Compound	Space group	Case	Method	Exfoliation energy at the HSE06+MBD-FI level [meV Å⁻²]
Br1 O1 Y1	R-3m, #166	scheme: MBD-FI, parts: layers	HSE06+MBD-FI (on r²SCAN+rVV10's structures)	13.6